Calculated properties

Within GGA-PBEsol, As5In4Y in I-4m2 (remark: doubtful: two programs disagree under PBEsol) is found to have a formation energy of -0.3 eV/atom.

Within HSE, Ge2SbScTe5 in Cm is found to have a formation energy of -0.4 eV/atom.

B2CaS4 in Cccm was studied in LDA, where its formation energy equals -1.1 eV/atom.

Within GGA-PBEsol, CuMo in Amm2 is found to have a formation energy of 0.3 eV/atom.

GaInO6SnSr in R3 was studied in r²SCAN, where its formation energy equals -2.1 eV/atom.

Au2RhSc in I4/mmm was studied in GGA-PBEsol, where its formation energy equals -0.7 eV/atom.

Ti3PtCo2 in P4/mmm was studied in LDA (remark: doubtful: it includes the strain energy of another functional's geometry), where its formation energy equals -0.6 eV/atom.

C2MgO6Sr in R-3 was studied in PBEsol+D3(BJ) (remark: doubtful: it includes the strain energy of another functional's geometry), where its formation energy equals -2.3 eV/atom.

Li2CdGeSe2Te2 in Fmm2 was studied in MACE-MPA-0 (machine-learned potential), where its formation energy equals -0.6 eV/atom.

ScTi2B4 in Immm was studied in GGA-PBEsol, where its formation energy equals -0.9 eV/atom.

Within r²SCAN, PtRuW2 in P4/mmm is found to have a formation energy of -0.2 eV/atom.

Within GGA-PBEsol, CdY2PbO6 in R3 is found to have a formation energy of -2.3 eV/atom.

Ir2MoRu4W in Amm2 was studied in MS-PBEl (remark: doubtful: it includes the strain energy of another functional's geometry), where its formation energy equals -0.2 eV/atom.

Within GGA-PBEsol, orthorhombic lanthanum gallate is found to have a formation energy of -2.8 eV/atom.

Hg2Mn2S3Te in Pm was studied in HSE, where its formation energy equals -0.5 eV/atom.

Within r²SCAN, Ca2CuNi2 in Immm is found to have a formation energy of -0.1 eV/atom.

Br4InRbTl2 in P2/m was studied in LDA (remark: doubtful: it includes the strain energy of another functional's geometry), where its formation energy equals -1.2 eV/atom.

CaCo2SbSi in I4mm was studied in GGA-PBEsol, where its formation energy equals -0.5 eV/atom.

ScSnN in P-6m2 was studied in TPSS (remark: doubtful: it includes the strain energy of another functional's geometry), where its formation energy equals -0.8 eV/atom.

Within r²SCAN, Ag3HfS4 in P-43m is found to have a formation energy of -0.6 eV/atom.

IrNiSi in P4_2/mmc was studied in HSE, where its formation energy equals -0.6 eV/atom.

Within r2SCAN+D3(BJ)-ATM, Ge4TiV4Zr3 in I4mm is found to have a formation energy of -0.7 eV/atom.

grossite (calcium dialuminate) was studied in MACE-MPA-0 (machine-learned potential), where its formation energy equals -3.2 eV/atom. Experiment gives CaAl4O7 (C2/c) a formation enthalpy of -3999.1 kJ/mol (298 K).

Ti3Mo2Zn in Cmmm was studied in SG4 (remark: doubtful: it includes the strain energy of another functional's geometry), where its formation energy equals -0.1 eV/atom.